Computed values

r2SCAN ΔSCF on r2SCAN+rVV10 geometries gives a P atom (bonded to 3 H, and to Al of the surface) of intact adsorbed PH3 on bare amorphous Al2O3 (coverage 0.90 per nm²) (remark: its lab check passed, but had no case like this; one small patch, and a learned potential made the glass) a P 2p3/2 core ionization energy (relative to the vacuum level of the surface with no adsorbate, calibrated using one experimental peak) of 137.97 eV.

r2SCAN ΔSCF on HSE06 geometries gives an O atom (bonded to 1 Si at 1.62 Å, 1 Hf at 2.10 Å and 1 Zr at 2.42 Å; 3.1 Å from the defect's centre; at the interface) at an O vacancy with added 2 H (charge 0; 0.9 Å into the orthorhombic Hf0.5Zr0.5O2 from the interface) in a stack of orthorhombic Hf0.5Zr0.5O2(100) on amorphous SiO2 (remark: atoms' shifts narrowly missed their lab check; one small model of the interface; the alloy is an ordered stand-in) a ΔEB(O 1s) relative to the mean defect-free o-Hf0.5Zr0.5O2 line of 0.21 eV.

ωB97M-V/SMD//B3LYP-D4 gives aqueous In-N scission with HCl as the etching species (In(OH)F(H2O)-NHIn(OH)2(H2O) cluster for InN) (1 M pre-complexed etchant, +3 explicit H2O, new metal-ligand bond forms first) (remark: this method missed its lab check; the vibrations don't confirm a saddle; includes the metal's uptake of water; the metal may hold too few waters; forms with a further bridge, which can be much lower, were left out) an activation free energy from the separated reactants to the first transition state (In–Cl bond formation) at 25 °C of -78.9 kJ mol⁻¹.

G0W0@ωB97X-D3(BJ)//ωB97X-D3(BJ) predicts that gaseous TaF2Cl2 (name: dichlorodifluorotantalum) (remark: not checked against measurements) has a binding energy of occupied level 1, counted from the highest, with levels of like energy grouped of 8.2 eV, a binding energy of occupied level 2, counted from the highest, with levels of like energy grouped of 12.6 eV, a binding energy of occupied level 3, counted from the highest, with levels of like energy grouped of 12.7 eV, a binding energy of occupied level 4, counted from the highest, with levels of like energy grouped of 12.8 eV, a binding energy of occupied level 5, counted from the highest, with levels of like energy grouped of 13.2 eV and a binding energy of occupied level 6, counted from the highest, with levels of like energy grouped of 13.7 eV.

G0W0@ωB97X-D3(BJ)//ωB97X-D3(BJ) predicts that gaseous Me2CO (name: acetone) has a binding energy of occupied level 7, counted from the highest, with levels of like energy grouped of 16.1 eV, a binding energy of occupied level 8, counted from the highest, with levels of like energy grouped of 16.1 eV and a binding energy of occupied level 9, counted from the highest, with levels of like energy grouped of 18.2 eV.

PBEsol on HSE06 geometries predicts that gold replacing silicon (Au_Si) in 3C-SiC (3C polytype, charge -2, spin 1/2, about Cs symmetry, nucleus: Si with 4 C at 1.82 to 1.90 Å, 1.82 Å from the atom with the most spin) has a Voronoi spin population of the atom of 0.001 electrons.

r2SCAN+rVV10 predicts that a top Pb atom (originally bonded to 7 F) carrying 2 C2H5 (the surface has 2 F fewer) on β-PbF2(111) surface (surface area of 1.35 nm² per cell) (remark: a state may be metastable; includes a rearrangement of the surface) has a Bader charge on Pb of 0.91 e, a total net charge on the ligands (Bader) of -0.77 e, a displacement of the Pb atom away from the surface of 0.10 angstrom, a bond length from the Pb atom to its nearest bonded surface atom of 2.46 angstrom and a residual coordination number of the Pb atom to the surface of 2.

HISS predicts that V_O near the interfaces of a HfO2/SiO2 bilayer on Si(110) (0.1 Å into the amorphous HfO2 from interface 2, the first interface of SiO2 with HfO2, total charge +1, reaction: H in the O vacancy → the vacancy + H on a nearby anion) (remark: one path at one site in one model; an end point may not be fully relaxed; not checked against measurements) has a ΔE‡ (forward) of 3.83 eV, a reverse energy barrier of 1.28 eV and a reaction energy of 2.55 eV.

transition-state theory on r2SCAN+rVV10 predicts that the reaction Si-N + H2S → Si-SH + H-N of one molecule with one Si-N bond in amorphous Si2N2O (at one 1.87 Å bond picked for a low transition state and for a low product, with the attacked Si bonded to 1 O and 3 N, and the leaving N to 3 Si at angles of 89° and 153° to the bond) (remark: not checked against measurements; a learned potential made the glass; a higher saddle may lie on the way; no tunnelling or back reaction) has a log₁₀(k0/s⁻¹) at 25 °C, with the zero-point term absorbed into the prefactor k0 of 13.4, a log10(k/s⁻¹) at 400 °C, with the molecule already next to the bond of 4.7, a log₁₀ of the pseudo-first-order rate constant per bond in s⁻¹, in equilibrium with gas at 1 bar and 400 °C of -7.1, a log₁₀(k0/s⁻¹) at 400 °C, with the zero-point term absorbed into the prefactor k0 of 12.7, a log10(k/s⁻¹) at 900 °C, with the molecule already next to the bond of 7.9 and a log₁₀ of the pseudo-first-order rate constant per bond in s⁻¹, in equilibrium with gas at 1 bar and 900 °C of -2.1.

rev-vdW-DF2 predicts that Ti(cyclo[CCHCHCHCHCH])(C6H6) adsorbed on Si/Ti-terminated C54-TiSi2(131) (axes a < b < c) (remark: this method missed its lab check) has a formation energy E_f with respect to solid titanium and gaseous CH4 and H2 of 9.89 eV.

r2SCAN+rVV10 predicts that the band of the Zn-O stretch of OH bonded to Mo and Zn (one mode per cell) at the reacting site after the step O-H* + MoO2Cl2 → O-MoO2Cl* + HCl on hydroxylated wurtzite ZnO(0001), with 5.6 bridging OH per nm² (1.1 nm² cell) (remark: not checked against measurements; the slab has an unscreened polarization field; the product may have lower forms) has an absolute IR intensity A per cell (E-field perpendicular to the surface) of 4.5 km/mol.

r2SCAN+rVV10 gives ZrO2:(La,V) in the polar Pca2₁ phase, on 9.38% and 9.38% of cation sites respectively (fully relaxed, one Zr26La3V3O64 SQS, lowest unconstrained polarization switching pathway found for 32 f.u.) (remark: the polar phase is strongly distorted) a VTS per cation of 34.94 Å^3 and a computed bandgap (at the transition state) of 2.20 eV.